TASK predicts that a V_O defect in the vicinity of the interface between Al2O3 and the As-terminated (001) surface of In0.5Ga0.5As (5.2 Å into the amorphous Al2O3 from interface 1, the upper As-terminated (001) face of In0.5Ga0.5As against Al2O3, at a site bonded to 3 Al) (remark: one site in one model; the glass itself may hold the carrier; the same calculation in HSE06 missed its lab check) has a transition level above valence band of In0.5Ga0.5As (+1/0) of 0.08 eV.